Calculated properties

According to HISS, OsPbF6 (R-3, No. 148) has a net moment of 0.2 μB/atom. At the hybrid DFT (HSE06) level, ordered Sn0.5Ge0.5Se0.5Te0.5 (Pmmm, No. 47) (external pressure of 1 GPa) shows a calculated band gap of 0.0 eV. At the vdW-DF-cx level, Fe6BN2 (P-31m, No. 162) (external pressure of 15 GPa) shows a net moment of 0.9 μB/atom. According to PET-OMat-S (machine-learned potential), Pd3Rh2 (R-3m, No. 166) has an energy of formation of 0.0 eV/atom. According to DFT (r2SCAN), ordered Ge0.875Sn0.125 (P-43m, No. 215) has a Poisson's ratio (Hill average) of 0.211, a Vickers hardness (empirical estimate) of 7.068 GPa, a longitudinal speed of sound in a polycrystal of 4.886 km/s, a transverse speed of sound in a polycrystal of 2.957 km/s and an elastic Debye temperature of 335.9 K. At the DFT (r2SCAN) level, Ru2PtPdNi4 (Pmm2) (+1% biaxial strain in the (010) plane) shows a volume of 13 Å³/atom. At the DFT (PBEsol) level, MgScTi4Ni6 (I4/mmm) (-0.8% uniaxial strain along [110]) shows a density of states within about 0.4 eV of the Fermi level of 1.040 states/eV per atom, an energy relative to the unstrained cell of 0.284 meV/atom and a uniaxial stress, positive in tension of -0.676 GPa. At the DFT (r2SCAN) level, Mo4V3 (I4/mmm, No. 139) (+1.5% biaxial strain in (110), no Poisson relaxation) shows a mean distance to the nearest neighbour of 2.671 Å, a shortest distance from V to its first shell of neighbours of 2.663 Å and a longest distance from V to its first shell of neighbours of 2.715 Å.